First-principles data

compound; space group; system; method; remark; result; lab value
orthorhombic ordered GaP0.4As0.6 (100) surface; No. 44; 5.9 Å film; PBEsol; -; ionization energy 5.2 eV; -
trigonal Nb1 S1 Se3 W1; No. 156; -; r2SCAN+rVV10; -; density of states within about 0.4 eV of the Fermi level 0.369 states/eV per atom; -
rhombohedral C1 Sc2 Se1; No. 160; -; PBE; -; calculated smallest direct gap 0.766 eV; -
trigonal C1 N1 Nb4 S2; No. 164; -; PBE; without LO-TO splitting; top optical phonon 636 cm-1; -
orthorhombic B4 Mo1 (110) surface; No. 71; 7.6 Å film; MACE-MPA-0 (machine-learned potential); -; surface energy 2.2 J/m2; -
Ta2Nb2C3; R3m; neutral Ta vacancy (3-fold site), 28-atom cell, from the pure elements; PBEsol; doubtful: it includes the strain energy of another functional's geometry; defect formation energy 4.8 eV; -
geikielite (MgTiO3); R-3; Sb substituting for Mg, 1 in 8; PBEsol; -; "calculated widest gap near the Fermi level 1.871 eV; calculated gap between filled and empty levels 0.000 eV"; undoped MgTiO3 (R-3): band gap 3.7 eV (298 K)
orthorhombic Ir1 Ni1 Si2 (100) surface; No. 31; 3.5 Å film; PBE; -; density of states within about 0.2 eV of the Fermi level 0.722 states/eV per atom; -
trigonal Al1 As1 Ga1 N1 (11-20) surface; No. 156; 10.8 Å film; r2SCAN; -; ionization energy 4.8 eV; -
NbMoTe4; P-6m2; neutral Te vacancy (next to 3 Nb), 24-atom cell, from the pure elements; rev-vdW-DF2; -; defect formation energy 1.9 eV; -
monoclinic Ge3 Se2 Sn2 Te3; No. 8; -; PBEsol; -; volume 26 Å³/atom; -
B2 AuMg; Pm-3m; (110) surface, 9.2 Å film; PBE+D3; -; density of states within about 0.2 eV of the Fermi level 0.253 states/eV per atom; -